{"compound": "Ta2Co3Cu3", "space_group": "Cm", "method": "EAM (force field)", "volume per atom [Å3/atom]": 12}
{"compound": "Hf4InN3", "space_group": "P63/mmc", "system": "neutral H interstitial, 48-atom cell, from the pure elements", "method": "r²SCAN", "formation energy [eV]": 0.2}
{"compound": "TiCuGe(11-20)", "space_group": "P6_3mc", "system": "8.1 Å thick layer", "method": "OFR2", "remark": "doubtful: it includes the strain energy of another functional's geometry", "surface energy σ [J/m²]": 1.7}
{"compound": "In6NP5", "space_group": "P3m1", "system": "N_In⁰ (site 1 of 6), pure-element reservoirs, 36-atom supercell", "method": "r2SCAN+D4", "formation energy [eV]": 4.4}
{"compound": "In5FeY", "space_group": "P4/mmm", "system": "Y_Fe⁰, 28 atoms per supercell", "method": "PBEsol", "mean density of states in a window of roughly ±0.4 eV centred on E_F [states/eV per atom]": 0.497, "electron spin polarization in an energy window around E_F [%]": -1.79, "total magnetic moment per cell [μB]": 2.034, "maximum spin magnetic moment on a single atom [μB]": 1.727}
{"compound": "Ir4Si5", "space_group": "P21/m", "system": "Sb substituting for Ir (next to 3 Ir and 7 Si), 1 in 16", "method": "PET-OMAD-S (machine-learned potential)", "ΔE_sub [eV]": 3.9}
{"compound": "BaPtTe", "space_group": "P63/mmc", "method": "PBEsol", "Voigt–Reuss–Hill shear modulus [GPa]": 28.31, "VRH-averaged elastic modulus E [GPa]": 74.10, "single-crystal elastic constant C11 [GPa]": 129.1, "single-crystal elastic constant C12 [GPa]": 74.19, "single-crystal elastic constant C13 [GPa]": 35.36, "single-crystal elastic constant C33 [GPa]": 74.46}
{"compound": "BaH2SiP4O14", "space_group": "P-1", "method": "PBE0", "computed largest energy gap near the Fermi level [eV]": 8.630, "computed ε(lowest unoccupied) − ε(highest occupied) [eV]": 8.630}
{"compound": "Li2S", "space_group": "Pnma", "system": "(010) surface, 3.8 Å film", "method": "r²SCAN", "ionisation energy [eV]": 4.5}
{"compound": "Hg3Cd3S5Te", "space_group": "Cm", "method": "HSE06", "computed largest energy gap near the Fermi level [eV]": 1.097, "computed ε(lowest unoccupied) − ε(highest occupied) [eV]": 1.097}
{"compound": "Ga7Te10", "space_group": "R32", "system": "Pt_Te (site 3 of 5), site fraction 1/20", "method": "BEEF-vdW", "remark": "doubtful: it includes the strain energy of another functional's geometry", "ΔE_sub [eV]": 0.9}
{"compound": "Zn2CuTa", "space_group": "P4/mmm", "method": "HSE06", "remark": "doubtful: it includes the strain energy of another functional's geometry", "E_f [eV atom⁻¹]": -0.1}
{"compound": "Cu2BeGeSe4", "space_group": "I-42m", "system": "Sb_Se, site fraction 1/16", "method": "PBEsol", "mean density of states in a window of roughly ±0.4 eV centred on E_F [states/eV per atom]": 0.231}
{"compound": "AuBaO2", "space_group": "P6_3/mmc", "system": "N_O, site fraction 1/16", "method": "LDA", "mean density of states in a window of roughly ±0.4 eV centred on E_F [states/eV per atom]": 1.088}
{"compound": "AlZn2La3", "system": "(110) film, around 13 Å in thickness", "method": "HSE06", "computed energy gap [eV]": 0.0}
{"compound": "Ru2FeB3", "space_group": "R32", "method": "RPA@r2SCAN", "ΔE_mix vs. P-6m2 RuB and P-6m2 FeB [meV atom⁻¹]": 21.07}